Calculated properties

Crystal; Space group; System; Theory; Result
Zn2SSe; P-4m2; -; DFT (PBEsol); mean atomic volume 20.8 Å^3/atom
Ga3PAsSb; Imm2; [001] axis strained uniaxially by -1.2%; GLLB-SC; electron effective mass m* 0.06 m0